DFT results

| formula | system | functional | remark | result |
|---|---|---|---|---|
| Si (001) (2×1 phase, H-capped elsewhere) | band of the scissor of GeH2 bonded to Ge and Si (one mode per cell) at the reacting site after the step Ge2H6(g) → Ge2H5* + H* (at the two atoms of one dimer (bare Si and bare Si)), 2.4 nm² surface cell | PBEsol | not checked against measurements; the product may have lower forms | out-of-plane IR intensity per cell 14 km/mol |
| α-cristobalite SiO2(101) with 4.9 single silanols per nm² | band of the antisymmetric C-H stretch of CH3 bonded to N (the higher in wavenumber of 2 such; 6 modes per cell) at the reacting site after the step La-O-H* + Hf(NMe2)4 → La-O-Hf(NMe2)3* + HNMe2 (earlier: LaCp3 binds at O-H and loses Cp as CpH, then H2O replaces the grafted group's Cp with OH, releasing CpH (twice)), 1.6 nm² cell | PBEsol | not checked against measurements; another conformer than in r2SCAN+rVV10; other bonds also changed, which the equation doesn't show; the product may have lower forms; rough, from few k-points | infrared intensity per cell, sum of the two in-plane polarizations 120 km/mol |
| hydroxylated monoclinic HfO2(-111), with 2.3 terminal OH and 2.3 bridging OH per nm² | band of the Hf-O stretch of O bonded to Hf and Ta (mixed with the antisymmetric Hf-O stretch of O bonded to three Hf and Ta; one mode per cell) at the reacting site after the step O-H* + TaCl5 → O-TaCl4* + HCl, 1.3 nm² cell | r2SCAN+rVV10 | not checked against measurements; the product may have lower forms | out-of-plane IR intensity per cell 2.6 km/mol |
| OH-terminated amorphous InGaZnO$_{4}$ (6.9 OH nm⁻²) | band of the O-H stretch of hydrogen-bonded OH bonded to In and Zn (one mode per cell) at the reacting site before the step O-H* + AlMe3 → O-AlMe2* + CH4, 1.2 nm² surface cell | PBEsol | not checked against measurements; one small patch, and a learned potential made the glass; rough, from few k-points | infrared intensity per cell, sum of the two in-plane polarizations 580 km/mol |
| Rh(111) (clean) | band of the rock of CH3 bonded to two Rh (the higher in wavenumber of 2 such; one mode per cell) at the reacting site before the step Me* + H* → CH4 (earlier: CH4 dissociates at a bond to H), 1.0 nm² surface cell | rev-vdW-DF2 | not checked against measurements | out-of-plane IR intensity per cell 0.5 km/mol |
| Ru(0001) (clean) | band of the skeletal bend at CH bonded to two C and Ru (mixed with the skeletal bend at Ru bonded to two C and 9 Ru; bend of CH bonded to two C and Ru; the higher in wavenumber of 2 such; one mode per cell) at the reacting site before the step C5H5* → C5H4* + H* (earlier: Cp is adsorbed alone), 1.0 nm² surface cell | rev-vdW-DF2 | not checked against measurements | out-of-plane IR intensity per cell 0.0 km/mol |